Simulation summary

We ran r²SCAN on Sc2WC2 (space group C2/c, #15) and found that its shear modulus is 113 GPa and its Young's modulus is 275 GPa.

When monoclinic Ga2S3 is calculated with r²SCAN, the density is 3.56 g/cm³, the energy above competing phases is -32 meV/atom and the cohesive energy is 3.70 eV/atom. Experiment gives it a density of 3.7 g/cm³ and a cohesive energy of 3.92 eV per atom (heats of formation).

When Na3LaO3 (space group Pm-3m) (temperature: 300, carriers: electrons, doping: 19) is calculated with r²SCAN, the ratio of the best axis's peak power factor with electrons at 300 K by AMSET to the worst axis's at that doping is 1.0, the peak figure of merit with electrons at 300 K for an assumed lattice is 0.08, the electrons' deformation potential is 1.1 eV, the electronic permittivity, as AMSET was given it is 3.4 and the static permittivity, as AMSET was given it is 12.2.

We ran r²SCAN on Ca3Al3NbSi2O14 (space group P321) and found that its net moment is 0.00 μB/atom.